Within PBEsol with a finer k-mesh on r2SCAN+rVV10 geometries, an orthorhombic (Pca2_1) HfO2(111) ferroelectric capacitor with Ru(0001) electrodes at zero bias (6 cation planes thick, hcp Ru strained to fit the film, abrupt single-domain model, polarization counted from cubic fluorite, with 1/2 O removed and 1/2 N added for each outermost cation at its top interface, polarized toward the top interface) (remark: not checked against measurements; includes any change in the interface's reconstruction) is found to have an energy change from the stoichiometric interface (relative to O2 and N2 at 0 K, uncorrected) of 1.75 eV per O replaced. Within RPBE on r2SCAN+rVV10 geometries, a shorted capacitor of polar (Pca21) Hf0.5Zr0.5O2 (001) between Si-ended CoSi2(001) electrodes (8 cation planes thick, ordered alloy, fluorite-type CoSi2 strained to fit the film, abrupt single-domain model, polarization counted from cubic fluorite, with 1/2 O removed and 1/2 N added for each outermost cation at its top interface, polarized toward the top interface) (remark: not checked against measurements; the electrode is strained by up to 5.1%; includes any change in the interface's reconstruction) is found to have an energy change from the stoichiometric interface (relative to O2 and N2 at 0 K, uncorrected) of 3.16 eV per O replaced.